tetragonal SrCeV₂O₈ [I4̄m2] / r2SCAN / shear modulus: 38.0 GPa / Young's modulus: 102 GPa / Poisson ratio: 0.35 / density: 4.39 g/cm³ / hydrostatic bulk modulus: 110 GPa / universal anisotropy index: 4.9
cubic Cd₄Be₃Si₃O₁₂Te [P4̄3n] / r2SCAN / nearest neighbours (Be–O): 1.63 Å / nearest neighbours (Si–O): 1.63 Å / nearest neighbours (Cd–O): 2.22 Å / nearest neighbours (Cd–Te): 2.76 Å
Na5P3O10·6H2O [P-1] / r2SCAN+rVV10 shifted to the HSE06 gap / refractive index at long wavelengths: 1.48 / electronic permittivity: 2.18 / refractive index at 589 nm: 1.49 / birefringence at long wavelengths: 0.014 / birefringence at 589 nm: 0.014 / Abbe number: 82 [experimental value: refractive index 1.482 (at 589 nm, greatest principal value)]
hexagonal SrAg₄Al₆ [P6̄m2] / r2SCAN / states at the Fermi level per eV per atom of its element (Sr 4d): 0.34 / states at the Fermi level per eV per atom of its element (Ag 4d): 0.040 / states at the Fermi level per eV per atom of its element (Al 3p): 0.27
monoclinic ReBrCl₆ [C2/c] / r2SCAN+rVV10 / energy above hull: 47 meV/atom / cohesive energy: 2.83 eV/atom / density: 3.75 g/cm³ / formation energy with spin-orbit coupling: -0.658 eV/atom
monoclinic ZnFeF₅ [P2₁/c] / r2SCAN+U shifted to the HSE06 gap / refractive index at long wavelengths: 1.54 / electronic permittivity: 2.38 / refractive index at 589 nm: 1.56 / birefringence at long wavelengths: 0.029 / birefringence at 589 nm: 0.033 / Abbe number: 40
orthorhombic ScMnPdPt [Pmmm] / r2SCAN / electrons per atom (filled shells, Sc 3d): 1.8 / band centre from the Fermi level (filled shells, Sc 3d): -3.24 eV / electrons per atom (filled shells, Mn 3d): 5.5 / band centre from the Fermi level (filled shells, Mn 3d): -3.32 eV / electrons per atom (filled shells, Pd 4d): 9.3 / band centre from the Fermi level (filled shells, Pd 4d): -3.75 eV
tetragonal CsRh₂As₂ [I4/mmm] / r2SCAN / reflectance (450 nm): 40 % / reflectance (550 nm): 41 % / reflectance (633 nm): 33 % / reflectance (650 nm): 31 %
orthorhombic Rh₅In₃ [Cmmm] / r2SCAN / states at the Fermi level: 0.66 per eV per atom
orthorhombic Nb₂WPd [Cmmm] / r2SCAN / nearest neighbours (Nb–Nb): 2.76 Å / nearest neighbours (Pd–Pd): 2.76 Å / nearest neighbours (W–W): 2.76 Å
Sr2Cu4AgAs3 [P-4m2] / r2SCAN / electrons per atom (filled shells, As 4p): 4.4 / band centre from the Fermi level (filled shells, As 4p): -3.36 eV
rhombohedral Sc₃Hf₅N₈ [R3̄m] / r2SCAN / reflectance (450 nm): 32 % / reflectance (550 nm): 90 % / reflectance (633 nm): 94 % / reflectance (650 nm): 94 %
RhPtGa3 [Immm] / r2SCAN / bulk modulus: 155 GPa
trigonal Mg₇PtGe₂ [P3m1] / r2SCAN / states at the Fermi level per eV per atom of its element (Pt 5d): 0.082 / states at the Fermi level per eV per atom of its element (Ge 4s): 0.013 / states at the Fermi level per eV per atom of its element (Ge 4p): 0.34
orthorhombic Ta₃Nb₂W₃ [Immm] / r2SCAN / width of hyperbolic range: 0.00 eV / mean interband ε2 from 800 to 2500 nm: 32
monoclinic RbTl₃U₂Se₆ [C2/m] / r2SCAN+rVV10 / mean Bader charge (Rb): 0.78 e / mean Bader charge (Tl): 0.56 e / mean Bader charge (U): 1.95 e / mean Bader charge (Se): -1.06 e
trigonal Rb₂Ge₄O₇ [P3̄m1] / r2SCAN / hole mass (in the ab plane): 4.3 m_e / hole mass (along c): 2.6 m_e
La5Bi2O12 [C2/m] / r2SCAN / resistivity times mean free path along worst axis: 737 ×10⁻¹⁶ Ω m²
tetragonal TmCoGa₅ [P4/mmm] / r2SCAN / bulk modulus: 100 GPa
orthorhombic Sr₄Zr₃O₁₀ [Pbca] / r2SCAN / distance to the next valence band: 0.00 eV
cubic Ba₂ScUO₆ [Fm3̄m] / r2SCAN+U / density: 7.04 g/cm³
orthorhombic LaTe₂ (lanthanum ditelluride) [Pma2] / r2SCAN+rVV10 / interband onset: 0.48 eV / sunlight absorbed by an opaque piece: 56 % / daylight through a 10 nm film: 53 % / width of hyperbolic range: 0.00 eV / mean interband ε2 from 800 to 2500 nm: 25
triclinic MgFe₄(PO₄)₄ [P1̄] / r2SCAN+U / elastic constant (C11): 133 GPa / elastic constant (C12): 35.0 GPa / elastic constant (C13): 61.8 GPa / elastic constant (C22): 49.5 GPa / elastic constant (C23): 22.4 GPa / elastic constant (C33): 91.2 GPa
tetragonal Sc₂NiAu [P4/mmm] / r2SCAN / mean Bader charge (Sc): 1.56 e / mean Bader charge (Ni): -1.55 e / mean Bader charge (Au): -1.57 e